First-principles data

crystal & space group & case & functional & theoretical bandgap [eV] \\
\hline
Ti2AgIn & P4mm & [100] axis strained uniaxially by +1% & r²SCAN+rVV10 & 0.00 \\
In3GaO6 & R3 & (0001)-plane biaxial strain: -2.4% & HSE06 hybrid DFT & 3.25 \\
BaZnCO3F2 & P6_3/m & (10-10)-plane biaxial strain: -1.5% & DFT (PBEsol) & 5.03 \\
FeCoB2 & Pmn2_1 & (010)-plane biaxial strain: -1.5% & r2SCAN meta-GGA & 0.00 \\